First-principles data

formula  symmetry  case  functional  remark  result  measured
C10H12O2S4W  P-1  -  r2SCAN+rVV10  -  hole mass (at 11° from [111]) 1.3 m_e; hole mass (at 16° from b) 2.4 m_e; hole mass (at 17° from a) 20 m_e  -
tetragonal AlCrFe  #107  -  r2SCAN  -  states at the Fermi level 0.67 per eV per atom  -
monoclinic Au₅Ge₂Sr₄  #10  -  r2SCAN  -  colour CIELAB (L*) 76; colour CIELAB (a*) 1; colour CIELAB (b*) 5; colour CIELAB (C*) 5  -
C3Se2Cl4  P21/m  -  r2SCAN+rVV10  -  nearest neighbours (C–C) 1.39 Å; nearest neighbours (C–Cl) 1.68 Å; nearest neighbours (C–Se) 1.86 Å; nearest neighbours (Se–Cl) 3.07 Å  -
orthorhombic Lu₂Mo₃O₁₂  -  -  r2SCAN shifted to the HSE06 gap  -  refractive index at long wavelengths 1.79; electronic permittivity 3.22; refractive index at 589 nm 1.83; birefringence at long wavelengths 0.008; birefringence at 589 nm 0.008; Abbe number 29  -
trigonal AsMgO₆Pt  #163  -  r2SCAN  -  states at Fermi level with spin-orbit coupling 0.48 per eV per atom  -
Y8Pt3Te4S  R-3m  -  r2SCAN+rVV10  -  plasma frequency 2.06 eV; rms Fermi velocity 2.55 ×10⁵ m/s; resistivity times mean free path 33.0 ×10⁻¹⁶ Ω m²; lowest plasma frequency 1.76 eV; highest plasma frequency 2.57 eV; resistivity times mean free path along best axis 23.0 ×10⁻¹⁶ Ω m²  -
cubic Cu₄LaMg  #216  -  r2SCAN  -  colour CIELAB (L*) 80; colour CIELAB (a*) 5; colour CIELAB (b*) 5; colour CIELAB (C*) 7  -
orthorhombic Ba₂BiO₅Sc  #36  -  r2SCAN  -  electrons per atom (filled shells, Sc 3d) 1.3; band centre from the valence band top (filled shells, Sc 3d) -2.46 eV; electrons per atom (filled shells, O 2p) 5.2; band centre from the valence band top (filled shells, O 2p) -1.96 eV  -
cubic CoInNiTi  #216  -  r2SCAN  -  electrons per atom (filled shells, Ti 3d) 2.9; band centre from the Fermi level (filled shells, Ti 3d) -2.15 eV; electrons per atom (filled shells, Co 3d) 7.8; band centre from the Fermi level (filled shells, Co 3d) -2.42 eV; electrons per atom (filled shells, Ni 3d) 8.8; band centre from the Fermi level (filled shells, Ni 3d) -2.42 eV  -
KAu(IO3)4  C2  -  r2SCAN  -  hole mass (normal to the bc plane) 10 m_e; hole mass (along c) 13 m_e; hole mass (along b) 15 m_e  -
DyHoCF2  P3m1  -  r2SCAN shifted to the HSE06 gap  -  refractive index at long wavelengths 2.48; electronic permittivity 6.17; refractive index at 589 nm 3.22; birefringence at long wavelengths 0.255; birefringence at 589 nm 0.995; onset of direct absorption at 1 per μm 2.09 eV  -
tetragonal Pd₂SrZn₂  #139  -  r2SCAN  -  width of hyperbolic range 0.00 eV; mean interband ε2 from 800 to 2500 nm 43  -
hexagonal Ag₃Au₂Y₃  #189  -  r2SCAN  metallic, and in good metals electrons carry most of the heat  bulk over shear modulus 2.72; longitudinal sound speed 3.67 km/s; transverse sound speed 1.82 km/s; mean sound speed 2.05 km/s; Debye temperature 215 K; minimum lattice thermal conductivity 0.51 W/(m K)  -
BaCrO4  Pnma  -  r2SCAN shifted to the HSE06 gap  -  refractive index at 589 nm (along a) 2.12; refractive index at 589 nm (along b) 2.07; refractive index at 589 nm (along c) 2.08  refractive index = 1.96 (hashemite, at 589 nm, orthorhombic)
Rb2NaVS4  Fddd  -  r2SCAN + SOC  -  r2SCAN gap with the coupling 1.92 eV  -
tetragonal P₂RaZn₂  #139  -  r2SCAN  -  volume 22.1 Å³/atom  -
Bi3AuO6  P2/m  -  r2SCAN + SOC  -  valence spin splitting 0.00 meV; valence spin splitting coefficient α 0.00 eV Å; conduction spin splitting 0.00 meV; conduction spin splitting coefficient α 0.00 eV Å  -
Na2Pb3CeSe6  C2/m  -  r2SCAN+rVV10  -  volume 27.4 Å³/atom  -
trigonal Cd₂Cs₃F₉Pb  #164  -  r2SCAN shifted to the HSE06 gap  -  onset of direct absorption at 1 per μm 5.83 eV; theoretical onset above band gap 0.98 eV; onset of direct absorption at 10 per μm 5.83 eV; direct absorption at 589 nm 0.00 per μm; efficiency of an ideal solar cell 0.5 μm thick by direct absorption 0.0 %  -
Hf(HPO3)2  P-3  -  r2SCAN+rVV10  -  field gradient Vzz (Hf) 6.73 ×10²¹ V/m²; field gradient's asymmetry (Hf) 0.00; quadrupole coupling size (Hf) 549 MHz; highest NQR line (Hf) 118 MHz; field gradient Vzz (H) 1.73 ×10²¹ V/m²; field gradient's asymmetry (H) 0.00  -
La2Pd3As  Fmmm  -  r2SCAN  -  states at the Fermi level per eV per atom of its element (La 5d) 0.35; states at the Fermi level per eV per atom of its element (La 4f) 0.048; states at the Fermi level per eV per atom of its element (Pd 4d) 0.15; states at the Fermi level per eV per atom of its element (As 4s) 0.023; states at the Fermi level per eV per atom of its element (As 4p) 0.26  -
orthorhombic O₉P₂Sn₂  #62  119Sn Mössbauer resonance  r2SCAN  -  mean isomer shift against CaSnO3 or SnO2 -0.09 mm/s  -
rhombohedral FeNaO₃  #148  -  r2SCAN+U  -  mean electron effective mass 4.20 m_e  -
tetragonal NbPd₁₄Zn  #123  -  r2SCAN  -  interband ε2 (3 eV) 13; interband ε2 (5 eV) 5.7  -
monoclinic BaC₂CsO₆  #15  -  r2SCAN  -  net magnetic moment 0.10 μB/atom  -
tetragonal MoRu₂V₃  #123  -  r2SCAN  -  absorption of a small sphere in water (400 to 700 nm) 7.3 μm²/μm³; absorption of a small sphere in water (700 to 1350 nm) 3.1 μm²/μm³  -
LaY2S3  P-3m1  -  r2SCAN  -  formation energy -2.33 eV/atom  -
CuZrF6  I4/mmm  -  r2SCAN+U  -  theoretical band gap 3.04 eV  -
tetragonal La₂PdPt₄Sb₃  #115  -  r2SCAN  -  plasma frequency 3.49 eV; rms Fermi velocity 4.82 ×10⁵ m/s; resistivity times mean free path 20.1 ×10⁻¹⁶ Ω m²; lowest plasma frequency 1.90 eV; highest plasma frequency 4.05 eV; resistivity times mean free path along best axis 14.9 ×10⁻¹⁶ Ω m²  -
orthorhombic Au₅Cu₆Mn  #71  -  r2SCAN  -  site moments (Mn) 4.09 μB  -
tetragonal LaMgPdSn₂  #119  -  r2SCAN  -  resistivity times mean free path along worst axis 31.6 ×10⁻¹⁶ Ω m²  -